DFT results

According to r2SCAN on HSE06 geometries, the Ga-S pair (GaAl–SN) in wurtzite aluminum nitride [P63mc] (charge 0, spin 1/2, about Cs symmetry, nucleus: Al with 4 N at 1.86 to 1.91 Å, 3.31 Å from the atom with the most spin) (remark: the isotropic part lacks core polarization) has a ²⁷Al isotropic hyperfine coupling constant of 38.3 MHz and a ²⁷Al anisotropic hyperfine constant b (A∥ = a + 2b) of 1.67 MHz.